Computed values

Crystal & Symmetry & System & Functional & Result \\
\hline
Sc$_2$NiSi(012) surface & P2$_1$/m, monoclinic & nonmagnetic calculation & r²SCAN+rVV10 & work function φ 3.49 eV \\
SrCuGe$_3$ & I4mm, tetragonal & - & DFT-r2SCAN & second-highest principal plasma energy divided by the highest 1; solar absorptance of a flat surface 39 %; visible light transmission (VLT) at 10 nm film thickness 25 %; −Re(ε)/Im(ε) at a wavelength of 633 nm 0.08; reflectance (633 nm) 60 %; reflectance difference between polarizations at 633 nm 10 points \\